{"compound": "clean Si(001)-2×1, strained by +1.5% in its plane", "system": "neutral C atom on Si's site, 2.44 nm² cell", "method": "r2SCAN+rVV10", "Hirshfeld charge of the C atom (in the sixth atomic layer) [e]": -0.26, "Hirshfeld charge of the C atom (in the ninth atomic layer) [e]": -0.25}